DFT results

DFT-r2SCAN gives a C atom occupying an O lattice site complexed with a Ta atom occupying a Hf lattice site (CO–TaHf) in ordered Hf₀.₅Zr₀.₅O₂ (space group #7) (polar orthorhombic phase, Hf and Zr in alternate (001) planes, charge +3, on the O site with 2 Hf at 2.04 to 2.13 Å and 1 Zr at 2.17 Å, atom: Ta with 6 O at 1.96 to 2.20 Å and 1 C at 2.04 Å, part of the defect) a QTAIM atomic charge of Ta in the ground state of 2.70 e.

ωB97X-D3(BJ) gives the transition state of the gas-phase ligand exchange SiH2I2 + Al(N(CH3)2)3 → SiH2IN(CH3)2 + Al(N(CH3)2)2I (via the spin-singlet route) a length of the forming Al–I bond of 2.91 Å and a MBO(Al···I) for the bond being formed of 0.33.

RPBE on r2SCAN geometries predicts that an extra In atom in amorphous TiB2 (relaxed from the largest voids, mean over sites) (remark: not checked against measurements; a learned potential made the glass; an estimate, as the glass settled further at some sites; the glass settled further at some sites) has an incorporation energy with respect to bulk In of 1.56 eV.

r2SCAN+rVV10 predicts that the reaction 1/2 O2(g) → O(surface) on iridium (100) surface, bare before adsorption, with 0.9 × 10¹⁴ O atoms/cm² adsorbed (lateral cell area of 1.18 nm²) (remark: this method missed its lab check) has an average reaction energy from zero to this coverage of -2.13 eV.